First-principles data

formula, system, method, remark, "E(0/-1) − E_V, with E_V of amorphous In3GaZn2O8 [eV]", "E(-1/-2) − E_V, with E_V of amorphous In3GaZn2O8 [eV]"
interstitial O near the a-HfO2/a-In3GaZn2O8 interface, "on the a-In3GaZn2O8 side, 5.4 Å from interface 2, bonds: 2 O at charge +2, 2 In and 1 Zn at charge -2", TASK, one site in one model; a metastable level in HSE06; the glass itself may hold the carrier; includes a wider rearrangement of the stack; the defect moves or rebonds away from this site; not converged with the cell's size; its depth differs with its charge; the same calculation in HSE06 missed its lab check, 0.29, 0.35